According to r²SCAN, Co substituting for Si at the (112)[1-10] symmetric tilt grain boundary in C11b MoSi2 (1.22 solute atoms per nm²) (remark: the functionals differ on the solute's moment) has a magnetic moment of the Co solute of 1.24 μB.

According to r²SCAN on HSE06 geometries, a Zn vacancy complexed with an In-on-Zn substitution in zinc oxide (ZnO) (charge 0, spin 1/2, about C1 symmetry, nucleus: Zn with 4 O at 1.94 to 2.00 Å, 2.0 Å from the atom with the most spin) (remark: the isotropic part lacks core polarization) has an isotropic ⁶⁷Zn hyperfine coupling a of -19.1 MHz and an axial ⁶⁷Zn hyperfine coupling b (A∥ = a + 2b) of -2.15 MHz.

According to r²SCAN+rVV10, a vacuum-separated ZrO<sub>2</sub> (001) slab containing 6 cation planes and constructed from the non-centrosymmetric orthorhombic structure (space group Pca2_1) (polar axis c, with 1 H2O taken up on each face and 1 × (H⁺ taken off on the positive face and H⁺ added on the negative face) per 27 Å² cell) (remark: not checked against measurements) has an effective coordination number in cation layer 1 (counted from the polarization's positive face) of 5.5, an effective coordination number in cation layer 2 (counted from the polarization's positive face) of 6.8, an effective coordination number in cation layer 3 (counted from the polarization's positive face) of 6.7, an effective coordination number in cation layer 4 (counted from the polarization's positive face) of 6.8, an effective coordination number in cation layer 5 (counted from the polarization's positive face) of 6.7 and an effective coordination number in cation layer 6 (counted from the polarization's positive face) of 6.3.

At the r²SCAN level, a-Ga-Zn-O (Ga:Zn = 2:1) containing an H_i defect (charge +1, as a hydroxyl whose O is bonded to Zn at 1.98 Å, Ga at 2.03 Å, with the next O 2.18 Å from H) (remark: a learned potential made the glass; this method's wavenumbers just missed their lab check) shows a harmonic O-H stretch wavenumber of 3710 cm-1, a O-H bond length of 0.968 Å and a Bader charge of H of 0.58 e.

At the r²SCAN + a Boltzmann size-effect model level, MgCu2-type HfMo<sub>2</sub> ((110) top surface, current in that plane and perpendicular to [1-10], single crystal with fully diffuse surfaces) (remark: not checked against measurements; its bulk resistivity comes from a calculation that missed its lab check) shows a square-wire resistivity at 295 K (5 nm wide) of 38.0 μΩ cm, a square-wire resistivity at 295 K (10 nm wide) of 25.0 μΩ cm and a square-wire resistivity at 295 K (20 nm wide) of 18.3 μΩ cm.

At the GGA-PBEsol level, Ca2Pd2In in C2/c (r2SCAN structure, axes b < c < a) shows a product ρλ of resistivity and mean free path (constant mean free path, from the conductivity's mean over directions) of 30.4 ×10⁻¹⁶ Ω m².

At the HSE level, an oxygen vacancy in a stack of (010)-oriented monoclinic HfO<sub>2</sub> between two Pt(111) electrodes (9.7 Å from the electrode's outer plane at interface 1, in the monoclinic HfO2, at a site bonded to 3 Hf, 9.4×10¹³ per cm²) (remark: one site in one model; includes a false magnetism of the electrode) shows a charge state at the electrode's Fermi level of 2 e, a number of Bader electrons that the electrode gains from the defect of 0.83 and a shortest distance across the vacancy, Hf-Hf of 3.63 Å.

At the HISS level, a vacancy in silicon (Si) (net spin 1 μB at charge -1 and 0 μB at charge -2) (remark: the spin is unsure; other motions may carry the capture; the carrier moves to other atoms on the way, and a lower barrier may exist; one vibration describes it poorly; such barriers missed their lab check, and real ones can be far lower) shows a Marcus capture barrier (hole capture at charge -2) of 0.60 eV.